First-principles data

1. bare a-InGaZnO4 surface, surface Zn atom (bonded to 3 O, and to Cl of the adsorbate; 1.7 Å below the adsorbate-free surface's top heavy atom) beside intact adsorbed Si2Cl6, at a coverage of 0.86/nm²: r2SCAN on r2SCAN+rVV10 geometries (remark: one small patch, and a learned potential made the glass; at best metastable, as a reacted form is lower) ground-state QTAIM charge of Zn 1.28 e, atoms-in-molecules (AIM) charge on Zn with the core vacancy present and its charge counted 1.86 e
2. wurtzite ZnO [P63mc], S on O's site next to a vacancy of O, charge 0: r2SCAN net Bader charge of one zinc atom located 3.7 Å from the centre of the defect 1.20 e, net Bader charge of one oxygen atom located 3.9 Å from the centre of the defect -1.27 e, net Bader charge of one oxygen atom located 4.1 Å from the centre of the defect -1.27 e, net Bader charge of one oxygen atom located 4.2 Å from the centre of the defect -1.27 e, average Bader charge of 2 O atoms 4.5 Å from the defect center -1.27 e